DFT results

We ran HSE06 on r2SCAN geometries on a Ga atom (bonded to 4 O and 1 H; to 4 O without the defect; 1.97 Å from the defect) at interstitial H (charge -1; as H on metal; nearest metals Ga at 1.7 Å, Ga at 2.0 Å, Zn at 2.9 Å, Ga at 2.9 Å and Ga at 3.4 Å) in low-density a-InGaZnO4 (ρ = 5.53 g/cm³) (remark: such values missed their lab check; a learned potential made the glass; usually not the lowest form at this charge; includes a lasting rearrangement of the glass; the sign means little, as η is near 1) and found that its NQCC C_Q for Ga-71 is -17.9 MHz. We ran HSE06 on r2SCAN geometries on a Ga atom (bonded to 4 O; 3.79 Å from the defect) at an O vacancy (charge +2; the missing O was bonded to 2 Ga; nearest metals Ga at 2.4 Å, Ga at 2.7 Å, Ga at 3.0 Å, Ga at 3.3 Å and Ga at 3.5 Å) in amorphous Ga2O3 (remark: such values missed their lab check; a learned potential made the glass) and found that its NQCC C_Q for Ga-71 is 20.4 MHz.